Sc2AsSe (#141) | DFT (r2SCAN) | compression modulus: 89 GPa